Computed values

formula, symmetry, case, functional, remark, defect formation energy [eV]
RbK3Au2Sb2, "Pm, monoclinic", "neutral missing Sb atom (10-fold site), 32-atom cell, from the pure elements", HSE06 hybrid DFT, doubtful: it includes the strain energy of another functional's geometry, 2.98